reaction GeF₂Br₂(g) + e⁻ → GeFBr₂⁻(g) + F(g) by CCSD(T)//ωB97X-D3(BJ) (remark: not checked against measurements) -> 0 K thermochemical limit for the reaction 1.34 eV